Simulation summary

SrSnS<sub>2</sub>(100) slab [Pmn2<sub>1</sub>, No. 31], 6.2 Å film
functional: HSE
remark: doubtful: it includes the strain energy of another functional's geometry
surface energy γ: 0.77 J/m^2

MgZn<sub>2</sub>Al<sub>2</sub>(100) slab [I4/mmm, No. 139], 5.8 Å film
functional: PET-MAD-S 1.6 (machine-learned potential)
surface energy γ: 1.07 J/m^2

LiBi<sub>3</sub>O<sub>4</sub>At<sub>2</sub>(110) slab [Amm2, No. 38], 5.9 Å film
functional: HSE
surface energy γ: 0.41 J/m^2

Nb<sub>2</sub>MoNi(110) slab [P4/mmm, No. 123], 9.1 Å film
functional: MACE-MPA-0 (machine-learned potential)
surface energy γ: 2.07 J/m^2

Pu<sub>2</sub>TaRh<sub>9</sub>(0001) slab [P-3m1, No. 164], 6.8 Å film
functional: r2SCAN+D3(BJ)-ATM
surface energy γ: 2.11 J/m^2

MgCd2S3 [Cmc21], (010) surface, 7.1 Å film
functional: PET-OMAD-S (machine-learned potential)
surface energy γ: 0.43 J/m^2

Pd3In [P63/mmc], (10-10) surface, 9.8 Å film
functional: rVV10
remark: doubtful: it includes the strain energy of another functional's geometry
surface energy γ: 1.29 J/m^2

Nb<sub>3</sub>WMo<sub>2</sub>(100) slab [Cmmm, No. 65], 9.0 Å film
functional: r²SCAN
remark: doubtful: the cells may differ in a second way, such as a distortion that only some of them made, so their differences needn't come from the stated change
surface energy γ: 2.74 J/m^2